Computed values

1. RuFeTe4 in P2/m, neutral Fe vacancy, 24-atom cell: HSE theoretical largest gap near E_F 0.676 eV, theoretical HOMO-LUMO energy gap ΔE_HL 0.000 eV
2. Au1 Br4 Tl1 in C2/m, 2D form, 2 layers: r2SCAN+rVV10 electron affinity χ 5.83 eV
3. Bi1 F2 Sr2, (101) surface slab, about 8 Å thick (on the ordered crystal's own axes), with N for the outermost F: GGA-PBEsol E_vac − E_F 3.72 eV
4. Fe4 Hf5 Ta1 in P4/mmm, (110) surface plane, 6.6 Å film: r²SCAN density of states within about 0.2 eV of the Fermi energy 0.941 states/eV per atom, spin polarisation near the Fermi level -22.37 %, highest spin moment of any atom 2.346 μ_B
5. Ir1 Sn2 in Fm-3m, (311) surface plane, 5.7 Å film: WC density of states within about 0.2 eV of the Fermi energy 0.583 states/eV per atom
6. Mg4IrRhGe2 in P-6m2, (11-20) surface, 10.7 Å film: PET-OMat-S (machine-learned potential) specific surface energy 1.08 J/m²
7. 6R-TaSe2 in R3m, As substituting for Se (site 1 of 4), 1 in 16: r2SCAN+D3(BJ) (remark: doubtful: the cells may differ in a second way, such as a distortion that only some of them made, so their differences needn't come from the stated change) density of states within about 0.4 eV of the Fermi energy 0.494 states/eV per atom
8. IrB (iridium monoboride) in P-6m2, C atom occupying a B lattice site (C_B), 1 in 18: TM (remark: doubtful: it includes the strain energy of another functional's geometry) substitution energy E_sub 2.58 eV